Calculated properties

tetragonal C1 Mo2 N2 Zr1 in #107
functional: DFT-r2SCAN
mass density: 8.034 g/cm3
average distance from each atom to its closest neighbor: 2.131 Å
length of lattice vector a: 3.107 Å
length of lattice vector c: 13.84 Å
Mo-site bond length averaged over the 6 nearest neighbours: 2.257 Å